First-principles data

According to rVV10, C8H9NOS (P-1) (remark: doubtful) has a mean electron mass of 3.43 electron masses.

As measured, unstrained IrMn3 (phase not stated) has an ordered moment of 2.6 μB (for Mn). At the r²SCAN level, IrMn3 (I4/mmm) (+2.4% biaxial strain parallel to (001), zero out-of-plane strain) shows a density of states within about 0.2 eV of the Fermi level of 1.066 states/eV per atom, a spin polarisation near the Fermi level of 26.92 % and a largest spin moment on one atom of 2.970 μB.